Computed values

Q: What does r2SCAN+U give for Ba3CrNb2O9 [P-3m1]?
A: The per-axis rms displacement of Ba atoms from equilibrium at 0 K is 0.034 Å, the per-axis rms displacement of Cr atoms from equilibrium at 0 K is 0.036 Å, the per-axis rms displacement of Nb atoms from equilibrium at 0 K is 0.030 Å and the per-axis rms displacement of O atoms from equilibrium at 0 K is 0.056 Å.

Task: estimate the r2SCAN+rVV10 result for BaZnOTe [P63mc].
Answer: phonon free energy at 50 K 32 meV per atom, phonon free energy at 100 K 26 meV per atom, phonon free energy at 200 K 4 meV per atom, phonon free energy at 298 K -28 meV per atom, phonon free energy at 600 K -171 meV per atom and phonon free energy at 1000 K -419 meV per atom